First-principles data

a-SiO$_{2}$ (4.1 OH/nm²), full inhibitor layer of octylphosphonic acid (bound by OctPO3H2 + OH* → PC8H18O3* + H2O), 1.45 nm² cell, 4.1 molecules per nm² / r²SCAN+rVV10 (remark: this method missed its lab check on layers' densities and losses; one patch of a glass that a learned potential made; the slab has a lower form) / mean per-molecule reaction energy (ΔE) -0.84 eV / ΔE$_{r}$ of re-attaching the weakest-held molecule -0.85 eV